crystal & space group & theory & remark & result \\
\hline
In$_{0.125}$Ga$_{0.875}$As$_{0.1875}$Sb$_{0.8125}$/In$_{0.25}$Al$_{0.1875}$Ga$_{0.5625}$As$_{0.25}$Sb$_{0.75}$ heterojunction grown on GaSb(001) & - & HSE06 + SOC & - & CBO (In$_{0.25}$Al$_{0.1875}$Ga$_{0.5625}$As$_{0.25}$Sb$_{0.75}$ − In$_{0.125}$Ga$_{0.875}$As$_{0.1875}$Sb$_{0.8125}$) 0.159 eV; VBO (In$_{0.125}$Ga$_{0.875}$As$_{0.1875}$Sb$_{0.8125}$ − In$_{0.25}$Al$_{0.1875}$Ga$_{0.5625}$As$_{0.25}$Sb$_{0.75}$) 0.118 eV; calculated band gap E$_g$ of In$_{0.125}$Ga$_{0.875}$As$_{0.1875}$Sb$_{0.8125}$ 0.355 eV; calculated band gap E$_g$ of In$_{0.25}$Al$_{0.1875}$Ga$_{0.5625}$As$_{0.25}$Sb$_{0.75}$ 0.632 eV \\
CaSi on Ge(100) & - & DFT-r2SCAN & - & energy per unit interface area -0.0165 J m-2 \\
BeZn$_2$P$_2$ & P4$_2$/nmc, tetragonal & DFT-r2SCAN & - & formation energy -0.21 eV/atom \\
MgNb$_4$N$_3$ & R$\bar{3}$m, rhombohedral & DFT-r2SCAN & - & bulk elastic modulus 230 GPa \\
Zr$_3$P & I$\bar{4}$, tetragonal & DFT-r2SCAN & - & net spin moment 0.00 μ_B/atom \\
rhombohedral LaAlO$_3$(01$\bar{1}$2)/cubic SrTiO$_3$(100), fit 3 & - & r2SCAN+rVV10 & - & shortest film–substrate distance 1.77 Å \\
D03 LaMg$_3$(111)/tetragonal MgF$_2$(101), fit 2 & - & r2SCAN+rVV10 & - & shortest film–substrate distance 2.50 Å; interface dipole Δ -0.176 eV \\
Hg3AlTe3Br3 & R3 & r2SCAN+rVV10 & - & bulk elastic modulus 21 GPa \\
CrB-type NiB(010)/tetragonal GeO$_2$(100) & - & r2SCAN+rVV10 & this method failed a lab check: work of separation & W$_{sep}$ 0.686 J m-2 \\
B1 MgO(100)/hexagonal SrIn$_2$P$_2$(0001) & - & r2SCAN+rVV10 & - & W$_{sep}$ 0.566 J m-2; shortest film–substrate distance 2.26 Å; interface dipole Δ -1.51 eV \\
face-centered cubic Au(111)/trigonal Mg$_3$Nb$_6$O$_{11}$(0001) & - & r2SCAN+rVV10 & - & shortest film–substrate distance 2.71 Å; interface dipole Δ 1.77 eV \\
MnB & Cmcm, orthorhombic & DFT-r2SCAN & - & r²SCAN adhesion energy per unit area on copper (001) 2.81 J m-2; γ$_{int}$ with Cu(001) (r2SCAN) 1.33 J m-2; wetting ratio W$_{ad}$/2γ with Cu(001) (r²SCAN) 0.81 \\
Fm-3m NaCl(100) on F-43m GaAs(100) & - & r2SCAN+rVV10 with HSE06 band edges & - & VBO (NaCl − GaAs) -3.51 eV; CBO (NaCl − GaAs) 1.87 eV \\
MgNb$_2$O$_4$ & Pbcm, orthorhombic & DFT-PBEsol & - & shear modulus of elasticity 103 GPa; E 257 GPa \\
P42/mnm MgF2(100) on P212121 Ag2SiO3(011) & - & r2SCAN+rVV10 & - & W$_{sep}$ 0.753 J m-2; shortest film–substrate distance 2.12 Å; interface dipole Δ 2.16 eV \\
cubic CdS(110)/monoclinic SrBiO$_3$(10$\bar{1}$) junction, fit 2 & - & r2SCAN+rVV10 with HSE06 band edges & - & VBO (CdS − SrBiO$_3$) 0.155 eV; CBO (CdS − SrBiO$_3$) 1.18 eV \\